Computed values

Within DFT-r2SCAN, rhombohedral SSbSc2 (#160) is found to have a mean Bader basin volume (Sc) of 11.9 Å³, a mean Bader basin volume (Sb) of 35.1 Å³ and a mean Bader basin volume (S) of 26.7 Å³.
orthorhombic Ca3P4Pd4 (#47) was studied in DFT-r2SCAN, where its mean Bader basin volume (Ca) equals 13.1 Å³, its mean Bader basin volume (Pd) equals 20.1 Å³ and its mean Bader basin volume (P) equals 20.3 Å³.
SrZrSb (P4/nmm) was studied in r2SCAN+rVV10, where its mean Bader basin volume (Sr) equals 21.3 Å³, its mean Bader basin volume (Zr) equals 22.1 Å³ and its mean Bader basin volume (Sb) equals 43.9 Å³.
Within DFT-r2SCAN, orthorhombic Ga2GdMg3Y2Zn (#38) is found to have a mean Bader basin volume (Gd) of 21.1 Å³, a mean Bader basin volume (Y) of 18.4 Å³, a mean Bader basin volume (Mg) of 8.6 Å³, a mean Bader basin volume (Zn) of 42.8 Å³ and a mean Bader basin volume (Ga) of 38.5 Å³.
Within DFT-r2SCAN, Cm2Tl3Pb3 (Pmmm) is found to have a mean Bader basin volume (Cm) of 23.5 Å³, a mean Bader basin volume (Tl) of 29.0 Å³ and a mean Bader basin volume (Pb) of 30.5 Å³.
Within r2SCAN+rVV10, Fr2AuBr (R-3m) is found to have a mean Bader basin volume (Fr) of 45.5 Å³, a mean Bader basin volume (Au) of 50.1 Å³ and a mean Bader basin volume (Br) of 47.9 Å³.
Within r2SCAN+rVV10, zinc-blende InSb (F-43m) is found to have a mean Bader basin volume (In) of 27.6 Å³ and a mean Bader basin volume (Sb) of 41.8 Å³.
monoclinic C11H13N5 (#15) was studied in r2SCAN+rVV10, where its mean Bader basin volume (C) equals 8.1 Å³, its mean Bader basin volume (H) equals 5.4 Å³ and its mean Bader basin volume (N) equals 14.3 Å³.
rhombohedral barium hexafluoronickelate(IV) (#166) was studied in r2SCAN+U, where its mean Bader basin volume (Ba) equals 22.6 Å³, its mean Bader basin volume (Ni) equals 6.0 Å³ and its mean Bader basin volume (F) equals 13.2 Å³.
rhombohedral P2Se6Si (#146) was studied in r2SCAN+rVV10, where its mean Bader basin volume (Si) equals 9.4 Å³, its mean Bader basin volume (P) equals 15.3 Å³ and its mean Bader basin volume (Se) equals 29.8 Å³.
Within r2SCAN+rVV10, monoclinic IO5Rb11 (#12) is found to have a mean Bader basin volume (Rb) of 29.0 Å³, a mean Bader basin volume (O) of 22.2 Å³ and a mean Bader basin volume (I) of 54.5 Å³.
rhombohedral Ge3S12Sm4 (#161) was studied in DFT-r2SCAN, where its mean Bader basin volume (Sm) equals 17.9 Å³, its mean Bader basin volume (Ge) equals 12.1 Å³ and its mean Bader basin volume (S) equals 26.4 Å³.
tetragonal FeMgSc2 (#123) was studied in DFT-r2SCAN, where its mean Bader basin volume (Sc) equals 13.9 Å³, its mean Bader basin volume (Mg) equals 23.2 Å³ and its mean Bader basin volume (Fe) equals 29.2 Å³.
Within r2SCAN+U, monoclinic CuGe2MgO6 (#15) is found to have a mean Bader basin volume (Cu) of 8.9 Å³, a mean Bader basin volume (Mg) of 4.8 Å³, a mean Bader basin volume (Ge) of 7.8 Å³ and a mean Bader basin volume (O) of 13.5 Å³.
Within DFT-r2SCAN, monoclinic CrPaS4 (#15) is found to have a mean Bader basin volume (Cr) of 9.7 Å³, a mean Bader basin volume (Pa) of 19.0 Å³ and a mean Bader basin volume (S) of 27.6 Å³.
Within DFT-r2SCAN, orthorhombic AgAu2Zr (#59) is found to have a mean Bader basin volume (Zr) of 13.4 Å³, a mean Bader basin volume (Ag) of 16.9 Å³ and a mean Bader basin volume (Au) of 21.4 Å³.
Within DFT-r2SCAN, orthorhombic In2Sc5Y (#55) is found to have a mean Bader basin volume (Y) of 20.6 Å³, a mean Bader basin volume (Sc) of 17.6 Å³ and a mean Bader basin volume (In) of 41.1 Å³.
Within DFT-r2SCAN, tetragonal FePd6V (#123) is found to have a mean Bader basin volume (V) of 10.0 Å³, a mean Bader basin volume (Fe) of 10.9 Å³ and a mean Bader basin volume (Pd) of 15.8 Å³.
C14H18N2Ni2O14 (P-1) was studied in r2SCAN+U+rVV10, where its mean Bader basin volume (N) equals 12.5 Å³, its mean Bader basin volume (H) equals 3.2 Å³, its mean Bader basin volume (Ni) equals 9.2 Å³, its mean Bader basin volume (C) equals 8.4 Å³ and its mean Bader basin volume (O) equals 16.3 Å³.
Within r2SCAN+rVV10, triclinic Bi2Br7Cs (#2) is found to have a mean Bader basin volume (Cs) of 39.7 Å³, a mean Bader basin volume (Bi) of 22.5 Å³ and a mean Bader basin volume (Br) of 38.9 Å³.
Within DFT-r2SCAN, tetragonal FePtV2 (#123) is found to have a mean Bader basin volume (V) of 10.0 Å³, a mean Bader basin volume (Fe) of 13.5 Å³ and a mean Bader basin volume (Pt) of 18.6 Å³.
C10H22Br2N2 (C2/c) was studied in r2SCAN+rVV10, where its mean Bader basin volume (C) equals 8.0 Å³, its mean Bader basin volume (H) equals 5.9 Å³, its mean Bader basin volume (N) equals 10.5 Å³ and its mean Bader basin volume (Br) equals 41.8 Å³.
Within r2SCAN+rVV10, TlSnS3 (P-1) is found to have a mean Bader basin volume (Tl) of 30.5 Å³, a mean Bader basin volume (Sn) of 16.2 Å³ and a mean Bader basin volume (S) of 27.7 Å³.
Within DFT-r2SCAN, tetragonal CuIn3La12 (#123) is found to have a mean Bader basin volume (La) of 29.8 Å³, a mean Bader basin volume (Cu) of 30.2 Å³ and a mean Bader basin volume (In) of 40.8 Å³.